formula  space group  theory  remark  enthalpy of mixing ΔH_mix from the Pmc21 end members MoPt2Si3 and WPt2Si3 [meV atom⁻¹]
MoWPt4Si6  Pm  DFT-LDA  doubtful: it includes the strain energy of another functional's geometry  -0.441